WC run on cubic Sn3Si5 [P-43m], +2.4% [111] uniaxial strain finished: computed smallest valence-to-conduction band gap at the same k-point = 0.430 eV
PBEsol run on orthorhombic V2TaNbO8 [Imm2], NM calculation finished: density of states within about 0.4 eV of the Fermi energy = 0.567 states/eV per atom
PBE run on hexagonal delafossite YCuO2 finished: average volume per atom = 16 A^3/atom
PBEsol run on antiperovskite Ca3PbO [Pm-3m] finished: polycrystalline P-wave velocity = 4.853 km/s, aggregate shear-wave velocity V_S = 3.055 km/s, θ_D^el = 356.4 K
PET-OMat-S (machine-learned potential) run on rhombohedral Au4C3 [R-3m], at 5 GPa finished: average volume per atom = 14 A^3/atom
mBJ run on R-phase BiFeO3, +3.6% (0001) biaxial strain finished: average electron effective mass = 3.89 m_0
PBE run on trigonal GeSi4C5 [P3m1], lattice fixed to that of SnSi4C5 finished: directionally averaged hole effective mass (harmonic mean) = 0.517 m_0
PBEsol run on cubic Li3W4O12 [Im-3m] finished: density of states within about 0.4 eV of the Fermi energy = 0.170 states/eV per atom
PBEsol run on rhombohedral NaOH [R3m], [0001]–[11-20] shear strain: +1.5% finished: average electron effective mass = 0.43 m_0
optB88-vdW run on Sb2S3, two-dimensional structure finished: computed energy band gap = 0.8 eV
SevenNet-l3i5 (machine-learned potential) run on cubic Mn6IrFeN2 [Fm-3m] finished: G_Hill = 26.94 GPa, Hill-averaged Young's modulus = 75.56 GPa, elastic constant C11 = 143.8 GPa, elastic constant C12 = 122.0 GPa, elastic constant C44 = 48.56 GPa
PBE run on orthorhombic YNi5Sb [Pnma] finished: magnetization M = 0.0 μB/atom
SevenNet-l3i5 (machine-learned potential) run on tetragonal CaPdO2 [P4/mmm] finished: average volume per atom = 13 A^3/atom
PBE run on tetragonal Dy9Fe2P4 [P4/mbm] (remark: 4f levels left out) finished: computed E_CBM − E_VBM over the mesh k-points only (may exceed the true E_g, taken as 0 if below 0.1 eV) = 0.00 eV
PBE run on zincblende GaSb finished: theoretical Vickers hardness (H_v, empirical model) = 4.318 GPa, polycrystalline P-wave velocity = 3.956 km/s, aggregate shear-wave velocity V_S = 2.323 km/s, θ_D^el = 246.7 K [observed: Knoop hardness 4.48 GPa (sphalerite, varies by 0.27 GPa with indenter orientation), longitudinal speed of sound 4.3 km/s, transverse speed of sound 2.52 km/s, Debye temperature 266 K (referred to 0 K)]
PBEsol run on rhombohedral RuCo2Ni2Si10 [R3m] finished: lattice parameter along the a axis = 3.781 angstrom, unit-cell edge length c = 47.62 angstrom, mass per unit volume = 5.215 g cm⁻³, mean nearest-neighbor separation = 2.300 angstrom, minimum distance from Ni to its nearest neighbors = 2.304 angstrom, maximum first-shell bond length around nickel = 2.392 angstrom
PBE run on tetragonal Ba2SrHf3O9 [P4/mmm] (remark: doubtful) finished: unit-cell edge length c = 12.56 angstrom
LDA run on Mo3ReS4Se4 [P3m1], at 1 GPa finished: magnetization M = 0.0 μB/atom
PET-MAD-S 1.6+D3(BJ) (machine-learned potential) run on rhombohedral InAl3O6 [R3], +0.75% (10-10) biaxial strain finished: average volume per atom = 9 A^3/atom
PBEsol run on Sr2ZrSnO6 [I4/m], -1.6% uniaxial strain along [001] finished: energy relative to the unstrained structure = 3.229 meV atom⁻¹, uniaxial stress (tension positive) = -4.732 GPa
PET-OMat-S (machine-learned potential) run on Nb4C3Si MAX phase finished: average volume per atom = 13 A^3/atom
PBEsol run on tetragonal Sr6CN2Te [P4/mmm] finished: lowest q = 0 optical phonon frequency ν_opt (minus sign if imaginary) = -182.7 cm^-1
PBEsol run on monoclinic CuInF4 [C2/m], -2.4% equibiaxial strain in (001), other strain components zero finished: mean nearest-neighbor separation = 2.048 angstrom, minimum distance from In to its nearest neighbors = 2.062 angstrom, maximum first-shell bond length around indium = 2.149 angstrom
rev-vdW-DF2 run on rhombohedral MnSnCl6 [R3], +3% (0001) biaxial strain finished: average electron effective mass = 1.14 m_0